DFT (PBEsol) gives hexagonal As3Ca5H [#193] (+2% isotropic strain within the (0001) plane) a strain component in the direction normal to (0001) of -1.149 %.
rev-vdW-DF2 predicts that trigonal Al4In2N5Sb [#156] (-2% isotropic strain within the (0001) plane) has a strain component in the direction normal to (0001) of 0.725 %.
DFT (PBEsol) gives rhombohedral MnO3Zn [#155] (-1.5% isotropic strain within the (0001) plane) a strain component in the direction normal to (0001) of 1.493 %.
PBE+D3(BJ) gives rhombohedral ordered InSe0.5S0.5 [#160] (+2.25% isotropic strain within the (0001) plane) a strain component in the direction normal to (0001) of -1.980 %.
DFT (PBEsol) gives rhombohedral Al2LaO6Y [#155] (-0.8% isotropic strain within the (0001) plane) a strain component in the direction normal to (0001) of 0.411 %.
DFT (PBE) predicts that hexagonal ordered Sn0.5Si0.5C [#186] (-0.8% isotropic strain within the (0001) plane) has a strain component in the direction normal to (0001) of 0.222 %.
DFT (PBE) predicts that rhombohedral Mg7SeTe6 [#166] (+1.2% isotropic strain within the (0001) plane) has a strain component in the direction normal to (0001) of -0.733 %.
r2SCAN meta-GGA gives HfZr [P-6m2] (-4.5% biaxial strain in the (0001) plane) a strain component in the direction normal to (0001) of 3.502 %.